{"formula": "TiZr2SiO8", "sg": "Cmm2", "case": "Bi_Zr defect (site 1 of 2), 1 in 8", "xc": "DFT (PBEsol)", "net spin moment of the cell [μB]": 1, "largest spin moment on one atom [μB]": 0.141}
{"formula": "kyanite (Al2SiO5)", "case": "Au_Al defect (site 4 of 4), 1 in 8", "xc": "N12", "net spin moment of the cell [μB]": 2, "largest spin moment on one atom [μB]": 0.888}
{"formula": "Ta2SrBa3O9", "sg": "P-3m1", "case": "Cs_Ba defect (12-fold site), 16.7% Cs", "xc": "DFT-LDA", "net spin moment of the cell [μB]": 0.912, "largest spin moment on one atom [μB]": 0.078}
{"formula": "GaAl3As2P2", "sg": "Pm", "case": "neutral Ga vacancy, 32-atom cell", "xc": "DFT (PBEsol)", "remark": "doubtful: the moment doesn't fit the electron count, so bands are partly filled on this k-mesh", "net spin moment of the cell [μB]": 1.887, "largest spin moment on one atom [μB]": 0.163}
{"formula": "vanadium nitride", "sg": "I41md", "case": "Mn_V defect, 1 in 18", "xc": "DFT (PBEsol)", "remark": "doubtful: the moment doesn't fit the electron count, so bands are partly filled on this k-mesh", "net spin moment of the cell [μB]": 1.766, "largest spin moment on one atom [μB]": 1.088}
{"formula": "MnSc2S4", "sg": "C2/m", "case": "As_S defect (4-fold site), 1 in 16", "xc": "DFT-LDA", "net spin moment of the cell [μB]": 0.910, "largest spin moment on one atom [μB]": 4.522}
{"formula": "SnAl2CdO6", "sg": "R3", "case": "neutral V_Cd defect, 40-atom cell", "xc": "TASK", "net spin moment of the cell [μB]": 2, "largest spin moment on one atom [μB]": 0.336}
{"formula": "Ga2Al4P3Sb3", "sg": "P-4m2", "case": "neutral P-on-Al antisite (site 1 of 2), 24-atom cell", "xc": "DFT (PBEsol)", "remark": "doubtful", "net spin moment of the cell [μB]": 0.336, "largest spin moment on one atom [μB]": 0.032}
{"formula": "CrZr3Se6", "sg": "R-3", "case": "Hf_Zr defect (site 2 of 2), 1 in 9", "xc": "hybrid DFT (HSE06)", "net spin moment of the cell [μB]": 13.28, "largest spin moment on one atom [μB]": 3.921}
{"formula": "wolframite-type magnesium tungstate", "sg": "P2/c", "case": "Mo_Mg defect, 1 in 4", "xc": "r²SCAN+rVV10", "net spin moment of the cell [μB]": 4}
{"formula": "ilmenite-type zinc metasilicate", "case": "W_Si defect, 1 in 8", "xc": "DFT (PBEsol)", "net spin moment of the cell [μB]": 2}
{"formula": "ZnPbS2", "sg": "P3m1", "case": "P_S defect (site 4 of 4), 1 in 16", "xc": "rVV10", "remark": "doubtful", "net spin moment of the cell [μB]": 0.208, "largest spin moment on one atom [μB]": 0.024}
{"formula": "RuMn2C6N6", "sg": "P-31m", "case": "neutral Ru_Mn defect, 30-atom cell", "xc": "TM", "net spin moment of the cell [μB]": 5, "largest spin moment on one atom [μB]": 4.500}
{"formula": "V2CaO5", "sg": "Pmmn", "case": "S_O defect (next to 1 V), 1 in 20", "xc": "vdW-DF-cx", "remark": "not the ground state", "net spin moment of the cell [μB]": 8, "largest spin moment on one atom [μB]": 1.045}
{"formula": "SnCdKCs", "sg": "Amm2", "case": "neutral V_Cs defect, 32-atom cell", "xc": "DFT (PBEsol)", "remark": "doubtful: the moment doesn't fit the electron count, so bands are partly filled on this k-mesh", "net spin moment of the cell [μB]": 0.728, "largest spin moment on one atom [μB]": 0.066}
{"formula": "orthorhombic molybdenum(VI) oxide", "case": "Ge_Mo defect, 12.5% Ge", "xc": "DFT (r2SCAN)", "net spin moment of the cell [μB]": 2, "largest spin moment on one atom [μB]": 0.845}
{"formula": "C40 chromium disilicide", "sg": "P6222", "case": "Cd_Si defect, 4.17% Cd", "xc": "v2-sregTM", "remark": "doubtful: the moment doesn't fit the electron count, so bands are partly filled on this k-mesh", "net spin moment of the cell [μB]": 1.6, "largest spin moment on one atom [μB]": 0.644}
{"formula": "ordered In0.75Ga0.25As0.875Sb0.125", "sg": "Cm", "case": "neutral Sb_In defect (site 3 of 6), 48-atom cell", "xc": "DFT (PBEsol)", "remark": "doubtful", "net spin moment of the cell [μB]": 0.338, "largest spin moment on one atom [μB]": 0.030}
{"formula": "WMnN2", "sg": "P63/mmc", "case": "Sn_W defect, 1 in 8", "xc": "DFT (PBEsol)", "remark": "doubtful", "net spin moment of the cell [μB]": 17.66}
{"formula": "ZnCdSiO4", "sg": "Cm", "case": "neutral V_Cd defect (6-fold site), 28-atom cell", "xc": "DFT (r2SCAN)", "remark": "doubtful", "net spin moment of the cell [μB]": 2}
{"formula": "Al4CN2O", "sg": "I-42m", "case": "neutral N-on-C antisite, 40-atom cell", "xc": "DD-RSH-CAM", "remark": "doubtful", "net spin moment of the cell [μB]": 0.000, "largest spin moment on one atom [μB]": 0.000}
{"formula": "cubic tin(II) telluride", "case": "Mn_Sn defect, 1 in 16", "xc": "r²SCAN+rVV10", "net spin moment of the cell [μB]": 5, "largest spin moment on one atom [μB]": 4.601}
{"formula": "VMg6CaO8", "sg": "P4/mmm", "case": "neutral Vac_Mg defect (site 3 of 3), 32-atom cell", "xc": "DFT (PBEsol)", "net spin moment of the cell [μB]": 4, "largest spin moment on one atom [μB]": 1.615}
{"formula": "Ba2HgO2Br2", "sg": "C2/m", "case": "Te substituting for Br, 1 in 8", "xc": "optPBE-vdW", "net spin moment of the cell [μB]": 0.999, "largest spin moment on one atom [μB]": 0.354}